Simulation summary

Crystal & Symmetry & Method & Result \\
\hline
AlRhSc2 & F-43m, #216 & r²SCAN & distance between the nearest scandium and aluminum atoms 2.81 angstrom; distance between the nearest scandium and rhodium atoms 2.81 angstrom \\
denningite-type MnCuTe4O10 & - & r2SCAN+U & basal-plane hole effective mass 21 mₑ; m_h* along c 5.4 mₑ \\
AuYBaTe3 & Pnma, #62 & r2SCAN+rVV10 & main component V_zz of the EFG tensor at Ba -1.37 ×10²¹ V/m²; electric field gradient asymmetry η at the barium nucleus 0.92; magnitude of e²qQ/h at the Ba site 7.81 MHz; highest ν_NQR(Ba) 4.42 MHz; main component V_zz of the EFG tensor at Y 1.92 ×10²¹ V/m²; electric field gradient asymmetry η at the yttrium nucleus 0.69 \\
AlKP2O7 & P2_1/c, #14 & r²SCAN & second-order elastic constant C46 0.0 GPa \\
Sc4Ru5Al & P4/mmm & r²SCAN & mean Bader charge on scandium atoms 1.48 e; mean Bader charge on ruthenium atoms -1.54 e; mean Bader charge on aluminum atoms 1.79 e \\
RaKAs & Pnma, #62 & r2SCAN+rVV10 & mean atoms-in-molecules (AIM) basin volume for K 25.4 Å³; mean atoms-in-molecules (AIM) basin volume for Ra 40.6 Å³; mean atoms-in-molecules (AIM) basin volume for As 58.7 Å³ \\
Au2Mg2Sr & I4/mmm, #139 & r²SCAN & mean Bader charge on strontium atoms 1.42 e; mean Bader charge on magnesium atoms 1.46 e; mean Bader charge on gold atoms -2.17 e \\
Mo6V12Ti & P-1, #2 & r²SCAN & partial DOS of Ti 3d states at E_F per eV and Ti atom 0.92; partial DOS of V 3d states at E_F per eV and V atom 1.12; partial DOS of Mo 4d states at E_F per eV and Mo atom 0.47 \\